First-principles data

1. non-crystalline In–Ga–Zn oxide with [In]:[Ga]:[Zn] = 1:1:2, H atom (neighbours Ga at 1.56 Å (which has 3 O), Zn at 1.93 Å (4 O); nearest O at 2.23 and 2.34 Å) at interstitial H (charge -1; as H on metal; nearest metals Ga at 1.6 Å, Zn at 1.9 Å, Zn at 2.3 Å, In at 3.0 Å and Zn at 3.2 Å): HSE06 on r2SCAN geometries (remark: such values missed their lab check, which had only other elements; a learned potential made the glass; usually not the lowest form at this charge; includes a lasting rearrangement of the glass) quadrupole coupling C_Q of ²H 0.087 MHz, field-gradient asymmetry η 0.07
2. amorphous InZnO_x (In/Zn = 5/1), H atom (neighbours Zn at 1.76 Å (which has 3 O), In at 1.84 Å (5 O); nearest O at 2.75 and 2.75 Å; H at 2.28 Å) at an O vacancy holding two H (charge 0; as two H on metals; the missing O was bonded to 4 In and 1 Zn; nearest metals Zn at 1.7 Å, In at 2.4 Å, In at 2.6 Å, In at 2.7 Å and In at 2.7 Å): r2SCAN (remark: such values missed their lab check, which had only other elements; a learned potential made the glass) quadrupole coupling C_Q of ²H 0.051 MHz, field-gradient asymmetry η 0.47
3. non-crystalline In–Ga–Zn oxide with [In]:[Ga]:[Zn] = 4:1:1, H atom (neighbours Zn at 1.91 Å (which has 4 O), In at 2.10 Å (5 O), In at 2.10 Å (5 O); nearest O at 2.58 and 2.66 Å) at an O vacancy holding one H (charge +1; as H on metal; the missing O was bonded to 3 In and 1 Zn; nearest metals Zn at 1.9 Å, In at 2.1 Å, In at 2.2 Å, In at 2.4 Å and In at 3.6 Å): HSE06 on r2SCAN geometries (remark: such values missed their lab check, which had only other elements; a learned potential made the glass) quadrupole coupling C_Q of ²H -0.016 MHz, field-gradient asymmetry η 0.52
4. non-crystalline In–Ga–Zn oxide with [In]:[Ga]:[Zn] = 5:1:3, H atom (neighbours Zn at 1.60 Å (which has 3 O), In at 2.05 Å (5 O); nearest O at 2.66 and 2.81 Å) at an O vacancy holding one H (charge +1; as H on metal; the missing O was bonded to 3 In and 1 Zn; nearest metals Zn at 1.8 Å, In at 2.2 Å, In at 2.3 Å, In at 2.5 Å and In at 3.6 Å): HSE06 on r2SCAN geometries (remark: such values missed their lab check, which had only other elements; a learned potential made the glass) quadrupole coupling C_Q of ²H 0.060 MHz, field-gradient asymmetry η 0.36
5. glassy InGaZnO4, H atom (of a hydroxyl; nearest O at 0.969 and 2.14 Å; its O has Ga at 1.98 Å (which has 5 O), In at 2.20 Å (6 O), Zn at 2.30 Å (5 O)) at interstitial H (charge +1; as a hydroxyl; nearest metals Zn at 2.5 Å, Ga at 2.5 Å, In at 2.6 Å, Zn at 2.6 Å and In at 2.9 Å): r2SCAN (remark: such values missed their lab check, which had only other elements; a learned potential made the glass; includes a lasting rearrangement of the glass) quadrupole coupling C_Q of ²H 0.288 MHz, field-gradient asymmetry η 0.03
6. amorphous Ga-Zn oxide (Ga:Zn = 1:2), H atom (neighbours Zn at 1.63 Å (which has 3 O), Zn at 1.69 Å (3 O); nearest O at 2.29 and 2.58 Å) at an O vacancy holding one H (charge -1; as H on metal; the missing O was bonded to 4 Zn; nearest metals Zn at 1.6 Å, Zn at 1.8 Å, Zn at 1.9 Å, Zn at 2.1 Å and Zn at 2.9 Å): LAK on r2SCAN geometries (remark: such values missed their lab check, which had only other elements; a learned potential made the glass; it may ionize in a larger cell; metals trap two of the electrons, and in HSE06 such forms are almost never as stable as charge +1) quadrupole coupling C_Q of ²H -0.052 MHz, field-gradient asymmetry η 0.78
7. non-crystalline In–Ga–Zn oxide with [In]:[Ga]:[Zn] = 3:1:1, H atom (neighbours Zn at 1.68 Å (which has 3 O), In at 1.94 Å (5 O); nearest O at 2.19 and 2.50 Å) at interstitial H (charge -1; as H on metal; nearest metals Zn at 1.7 Å, In at 1.9 Å, Zn at 2.5 Å, Ga at 3.0 Å and In at 3.1 Å): LAK on r2SCAN geometries (remark: such values missed their lab check, which had only other elements; a learned potential made the glass; usually not the lowest form at this charge; the sign means little, as η is near 1) quadrupole coupling C_Q of ²H -0.037 MHz, field-gradient asymmetry η 1
8. glassy Ga2O3, H atom (of a hydroxyl; nearest O at 0.979 and 1.99 Å; its O has Ga at 1.96 Å (which has 4 O), Ga at 2.15 Å (6 O), Ga at 2.25 Å (5 O)) at interstitial H (charge +1; as a hydroxyl; nearest metals Ga at 2.5 Å, Ga at 2.7 Å, Ga at 2.8 Å, Ga at 2.8 Å and Ga at 2.8 Å): HSE06 on r2SCAN geometries (remark: such values missed their lab check, which had only other elements; a learned potential made the glass) quadrupole coupling C_Q of ²H 0.255 MHz, field-gradient asymmetry η 0.03
9. amorphous GaZnO_x (Ga/Zn = 1/1), H atom (neighbours Zn at 1.63 Å (which has 3 O), Ga at 1.64 Å (3 O); nearest O at 2.54 and 2.66 Å) at an O vacancy holding two H (charge +2; as one H on metal and a hydroxyl; the missing O was bonded to 2 Ga and 1 Zn; nearest metals Ga at 1.7 Å, Ga at 2.1 Å, Zn at 2.2 Å, Zn at 3.3 Å and Zn at 3.5 Å): LAK on r2SCAN geometries (remark: such values missed their lab check, which had only other elements; a learned potential made the glass) quadrupole coupling C_Q of ²H 0.114 MHz, field-gradient asymmetry η 0.02
10. amorphous InGaO_x (In/Ga = 1/5), H atom (of a hydroxyl; nearest O at 0.967 and 2.27 Å; its O has Ga at 1.89 Å (which has 4 O), Ga at 2.00 Å (5 O)) at interstitial H (charge +1; as a hydroxyl; nearest metals Ga at 2.5 Å, Ga at 2.5 Å, Ga at 2.7 Å, Ga at 2.8 Å and Ga at 3.1 Å): HSE06 on r2SCAN geometries (remark: such values missed their lab check, which had only other elements; a learned potential made the glass) quadrupole coupling C_Q of ²H 0.292 MHz, field-gradient asymmetry η 0.07
11. glassy In2O3, H atom (of a hydroxyl; nearest O at 0.995 and 1.71 Å; its O has In at 2.20 Å (which has 5 O), In at 2.21 Å (5 O), In at 2.62 Å (6 O)) at interstitial H (charge +1; as a hydroxyl; nearest metals In at 2.6 Å, In at 2.7 Å, In at 2.8 Å, In at 2.9 Å and In at 3.1 Å): r2SCAN (remark: such values missed their lab check, which had only other elements; a learned potential made the glass) quadrupole coupling C_Q of ²H 0.207 MHz, field-gradient asymmetry η 0.07
12. non-crystalline In–Ga–Zn oxide with [In]:[Ga]:[Zn] = 10:1:1, H atom (neighbours In at 1.89 Å (which has 5 O), In at 1.95 Å (4 O), In at 2.44 Å (5 O); nearest O at 2.43 and 2.54 Å) at interstitial H (charge -1; as H on metal; nearest metals In at 1.9 Å, In at 1.9 Å, In at 2.4 Å, Zn at 2.7 Å and In at 3.0 Å): r2SCAN (remark: such values missed their lab check, which had only other elements; a learned potential made the glass; usually not the lowest form at this charge) quadrupole coupling C_Q of ²H 0.061 MHz, field-gradient asymmetry η 0.24